Simulation summary

compound & symmetry & system & method & remark & hole mass (harmonic mean over directions) [m_e] \\
\hline
tetragonal Ca$_4$ZnO$_5$ & I4/mmm & - & GGA-PBE & doubtful & 1.110 \\
hexagonal GeO$_2$ & P6$_3$/mmc & - & GGA-PBEsol & doubtful & 2.075 \\
tetragonal K$_2$TaNbO$_6$ & P4mm & (001) plane strained biaxially by +1% & revPBE & doubtful & 1.571 \\
orthorhombic Zr$_3$SiO$_8$ & Pmm2 & - & revPBE & doubtful & 1.500 \\